DFT results

Q: What does r2SCAN+D3(BJ) give for β-As2Te3 (space group R-3m) (-4.5% uniaxial strain along [0001], other dimensions held)?
A: The mean distance to the closest neighbouring atom is 2.845 angstrom, the minimum first-shell distance around As is 2.818 angstrom and the maximum distance from As to its first-shell neighbors is 2.951 angstrom.